DFT results

orthorhombic TaFe$_5$Pt$_6$ in Cmmm, No. 65; r2SCAN; total DOS at the Fermi energy calculated with SOC: 0.52 per eV per atom; SOC-corrected cohesive energy: 5.54 eV atom⁻¹
rhombohedral Y$_2$Pt$_6$GaB in R$\bar{3}$m, No. 166; r2SCAN; total DOS at the Fermi energy calculated with SOC: 0.19 per eV per atom
monoclinic Hf$_3$Zr$_2$Ni$_2$ in C2/m, No. 12; r2SCAN; total DOS at the Fermi energy calculated with SOC: 0.81 per eV per atom; SOC-corrected cohesive energy: 5.75 eV atom⁻¹
Sr4Pd3Bi8 in P-4m2; r2SCAN+rVV10; total DOS at the Fermi energy calculated with SOC: 0.57 per eV per atom
Na2UHf2Se6 in C2/m; r2SCAN+rVV10; total DOS at the Fermi energy calculated with SOC: 0.34 per eV per atom
hexagonal YPtZn in P$\bar{6}$2m, No. 189; r2SCAN; total DOS at the Fermi energy calculated with SOC: 0.71 per eV per atom; SOC-corrected cohesive energy: 4.57 eV atom⁻¹
Ca7Pt2Ag2 in Imm2; r2SCAN; total DOS at the Fermi energy calculated with SOC: 0.50 per eV per atom
monoclinic Pb$_2$CdRuO$_6$ in P2$_1$/c, No. 14; r2SCAN; total DOS at the Fermi energy calculated with SOC: 0.17 per eV per atom
orthorhombic AuSnSb$_2$ in Cmmm, No. 65; r2SCAN+rVV10; total DOS at the Fermi energy calculated with SOC: 0.44 per eV per atom
rhombohedral UZrN$_2$ in R$\bar{3}$m, No. 166; r2SCAN; total DOS at the Fermi energy calculated with SOC: 0.42 per eV per atom
tetragonal SrIrSiN in P4/nmm, No. 129; r2SCAN; total DOS at the Fermi energy calculated with SOC: 0.10 per eV per atom
tetragonal WFe$_2$Ni$_9$ in P4/mmm, No. 123; r2SCAN; total DOS at the Fermi energy calculated with SOC: 0.52 per eV per atom; SOC-corrected cohesive energy: 4.89 eV atom⁻¹